Simulation summary

Within transition-state theory on ωB97M-V//r2SCAN+rVV10, the reaction O-[C4H12NSi]* + HfI4 → O-HfI3* + [C4H12NSi]I at a full inhibitor layer of bis(dimethylamino)dimethylsilane (bound by SiMe2(NMe2)2 + H* → SiC4H12N* + C2H7N; 2.1 per nm²), less one molecule per cell, on amorphous SiO2 film surface with an areal OH density of 4.1/nm² (1.45 nm² supercell, gas pressure 10 Pa) (remark: not checked against measurements; one patch of a glass that a learned potential made; the reference layer relaxed to a lower form; the slab has a lower form; with estimated vibrations) is found to have a log10(k/s⁻¹) from the adsorbed state at 250 °C of -4.1.